According to PET-OMat-S+D3(BJ) (machine-learned potential), Ga2Zn2S5 (space group P-3m1) has a volume of 17.5 Å³ per atom.
At the PBEsol level, ordered PbS0.2Te0.8 (space group I4/mmm) (at a pressure of 4 GPa) shows a volume of 29.7 Å³ per atom.